First-principles data

DFT-r2SCAN predicts that α-AlH₃ ((0001)-plane biaxial strain: -1.6%) has an energy relative to the unstrained cell of 1.222 meV/atom and a mean in-plane stress, positive in tension of -1.198 GPa. r²SCAN+D3(BJ)-ATM predicts that C in No. 227 ((001)-plane biaxial strain: +3%) has an energy relative to the unstrained cell of 36.10 meV/atom and a mean in-plane stress, positive in tension of 32.52 GPa.